crystal, symmetry, theory, density [g/cm³], energy above competing phases [meV/atom], cohesive energy [eV/atom]
Cu2ZnGeTe3S, P1, DFT-r2SCAN, 5.69, 56, 3.15